{"formula": "NiPt", "sg": "I41/amd, No. 141", "xc": "DFT (PBEsol)", "electrical resistivity at 300 K [μΩ-cm]": 6.3}
{"formula": "LaAg2Si2", "sg": "I4/mmm, No. 139", "xc": "r2SCAN meta-GGA", "electrical resistivity at 300 K [μΩ-cm]": 15.0}